{"formula": "AgNbO3", "sg": "P21/c", "xc": "DFT-PBEsol", "remark": "this method missed its lab check", "computed band gap [eV]": 1.6, "expt.": "AgNbO3 (phase not stated): band gap = 2.8 eV (approximate)"}
{"formula": "tetragonal (P42/nmc) HfO2 with Sc on 6.25% of the cation sites and compensating vacancies on 1.56% of the O sites", "case": "clamped to the polar phase's (001) plane at -3% biaxial strain, in its own lowest orientation, one quasi-random Hf30Sc2O63 cell", "xc": "HSE06 on r2SCAN+rVV10 geometries", "remark": "not checked against measurements", "computed band gap (counting any defect levels) [eV]": 5.7}
{"formula": "wurtzite Al0.67Sc0.33N doped with 8.33% In on the cation sites", "case": "unstressed, one Al28Sc16In4N48 SQS, uniform polarity inversion across the flat-layer hexagonal state", "xc": "HSE06 on r2SCAN+rVV10 geometries", "computed band gap (at the transition state) [eV]": 3.0}
{"formula": "wurtzite GaN with Zn on 25% of the cation sites and Si on 25% of the cation sites", "case": "stress-free, one quasi-random Ga24Zn12Si12N48 cell", "xc": "DFT-HSE06", "remark": "this method missed its lab check", "computed band gap (counting any defect levels) [eV]": 2.7}
{"formula": "wurtzite GaN doped with 16.7% Lu on the cation sites", "case": "(0001) film, biaxial strain ε = +1%, one quasi-random cation arrangement in a Ga40Lu8N48 cell", "xc": "DFT-PBEsol", "remark": "the same calculation in HSE06 missed its lab check", "computed band gap (counting any defect levels) [eV]": 1.8}
{"formula": "gallium-doped zinc blende Al0.75Sc0.25N, 25 at.% on the cation sublattice", "case": "zero pressure, one Al24Sc12Ga12N48 SQS", "xc": "DFT-r2SCAN", "remark": "the same calculation in HSE06 missed its lab check", "computed band gap (counting any defect levels) [eV]": 3.5}
{"formula": "P21/c monoclinic phase of HfO2 with Be dopants at 3.12% of cation sites and charge-neutralizing O vacancies at 1.56% of sites", "case": "epitaxially strained to the (111) plane of the polar phase at 0% biaxial strain, in its own lowest-energy orientation, single Hf31BeO63 SQS", "xc": "HSE06 on r2SCAN+rVV10 geometries", "remark": "not checked against measurements; the monoclinic phase is strongly distorted", "computed band gap (counting any defect levels) [eV]": 5.7}
{"formula": "perovskite SrTiO3:Hf (1 Hf_Ti per 4 f.u.)", "case": "P4 film, (001) orientation, epitaxially clamped to SrRuO3", "xc": "HSE06 on r2SCAN+rVV10 geometries", "remark": "not checked against measurements; functionals give different space groups; for one orientation of the dopants", "computed band gap [eV]": 3.6}
{"formula": "anatase TiO2:Mg (1 Mg replacing Ti, 1 O vacancy, 8-formula-unit cell)", "case": "most stable ordering identified (Cm), optimized at zero stress", "xc": "DFT-PBEsol", "remark": "not checked against measurements; the anatase cell is probably only metastable", "computed band gap [eV]": 2.4}
{"formula": "Al-doped rutile TiO2 with 2 Al replacing Ti and 1 O vacancy per 16 formula units", "case": "lowest arrangement found, (110) film strained 50% of the way to the lattice of IrO2, space group Cm", "xc": "HSE06 on r2SCAN+rVV10 geometries", "remark": "not checked against measurements; the rutile cell can't hold a distortion that may lower it; for one orientation of the dopants", "computed band gap [eV]": 3.6}
{"formula": "Zr-substituted anatase TiO2 (1 Zr on Ti sites per 8 formula units)", "case": "epitaxial (001) film, 0% in-plane biaxial strain, P-42m symmetry", "xc": "DD-PBE0 on r2SCAN+rVV10 geometries", "remark": "not checked against measurements", "computed band gap [eV]": 3.6}
{"formula": "polar Pca2₁ phase of Hf0.5Zr0.5O2 with 3.12 cat.% Sc and 3.12 cat.% Ta", "case": "0 GPa, one Hf15Zr15ScTaO64 quasirandom supercell, spatially uniform +P to −P switching, tetragonal pathway", "xc": "HSE06 on r2SCAN+rVV10 geometries", "computed band gap (at the transition state) [eV]": 5.6}
{"formula": "Hf-substituted rutile TiO2 (1 Hf_Ti per 8-f.u. cell)", "case": "strained (101) film, lattice-matched in plane to IrO2, P-1 structure", "xc": "DD-PBE0 on r2SCAN+rVV10 geometries", "remark": "not checked against measurements; for one orientation of the dopants", "computed band gap [eV]": 3.2}
{"formula": "polar orthorhombic (Pca21) Hf0.5Zr0.5O2 with Gd on 6.25% of the cation sites and F on 3.12% of the anion sites", "case": "stress-free, one quasi-random Hf15Zr15Gd2O62F2 cell, uniform polarization reversal with the polar and spacer layers swapping roles", "xc": "HSE06 on r2SCAN+rVV10 geometries", "remark": "4f levels left out", "computed band gap (at the transition state) [eV]": 5.9}
{"formula": "polar orthorhombic (Pca21) HfO2 with Ta on 3.12% of the cation sites and N on 1.56% of the anion sites", "case": "stress-free, one quasi-random Hf31TaO63N cell, uniform polarization reversal through the tetragonal structure", "xc": "HSE06 on r2SCAN+rVV10 geometries", "computed band gap (at the transition state) [eV]": 5.3}
{"formula": "Sn:ZrO2 in the antipolar Pbca phase, 25 cation% Sn", "case": "zero pressure, one Zr24Sn8O64 SQS", "xc": "HSE06 on r2SCAN+rVV10 geometries", "remark": "not checked against measurements", "computed band gap (counting any defect levels) [eV]": 4.9}
{"formula": "antipolar orthorhombic (Pbca) HfO2 with Al on 6.25% of the cation sites and Nb on 6.25% of the cation sites", "case": "stress-free, one quasi-random Hf28Al2Nb2O64 cell", "xc": "r2SCAN+rVV10", "remark": "not checked against measurements", "computed band gap (counting any defect levels) [eV]": 3.5}
{"formula": "tetragonal P42/nmc HfO2 with Nd substituting 12.5% of the cation sites and charge-compensating vacancies on 3.12% of the O sites", "case": "zero pressure, one Hf28Nd4O62 SQS", "xc": "r2SCAN+rVV10", "remark": "not checked against measurements; the tetragonal cell is distorted, and is tetragonal only on average; 4f levels left out", "computed band gap (counting any defect levels) [eV]": 4.6}
{"formula": "wurtzite AlN with 16.7% La on the cation sublattice, the La atoms filling neighboring basal planes in turn", "case": "σ = 0, Al40La8N48 cell, lowest unconstrained +P → −P path found for 48 f.u.", "xc": "HSE06 on r2SCAN+rVV10 geometries", "remark": "the saddle is unconfirmed", "computed band gap (at the transition state) [eV]": 2.6}
{"formula": "P21/c monoclinic phase of HfO2 with Sr dopants at 3.12% of cation sites and charge-neutralizing O vacancies at 1.56% of sites", "case": "epitaxially strained to the (001) plane of the polar phase at +1% biaxial strain, in its own lowest-energy orientation, single Hf31SrO63 SQS", "xc": "HSE06 on r2SCAN+rVV10 geometries", "remark": "not checked against measurements", "computed band gap (counting any defect levels) [eV]": 5.5}
{"formula": "wurtzite AlN with La on 8.33% of the cation sites", "case": "(0001) film at +3% biaxial strain, one quasi-random Al44La4N48 cell", "xc": "HSE06 on r2SCAN+rVV10 geometries", "remark": "this method missed its lab check", "computed band gap (counting any defect levels) [eV]": 4.1}
{"formula": "sodium- and yttrium-codoped wurtzite ZnO, with 4.17% and 4.17% of cation sites occupied, respectively", "case": "zero pressure, one Zn44Na2Y2O48 SQS", "xc": "DFT-HSE06", "remark": "this method missed its lab check", "computed band gap (counting any defect levels) [eV]": 2.6}
{"formula": "the 180° domain wall on (31-40) in wurtzite CuBr", "case": "an IDB* with a kink every 3½ cells, whose step moves those kinks", "xc": "HSE06 on r2SCAN+rVV10 geometries", "remark": "not checked against measurements; small changes of the gap are unreliable", "computed band gap (of a single domain, on the supercell's k-mesh) [eV]": 2.2, "computed band gap (with the walls, on the supercell's k-mesh) [eV]": 1.9, "valence band edge relative to a single domain's [eV]": 0.02, "conduction band edge relative to a single domain's [eV]": -0.28}
{"formula": "5-layer stack of MoS2 in AbA BcB CbC BcB CbC stacking", "case": "atomic planes listed from the bottom, A/B/C for anions and a/b/c for cations", "xc": "HSE06 on r2SCAN+rVV10 geometries", "remark": "not checked against measurements", "computed band gap [eV]": 1.5}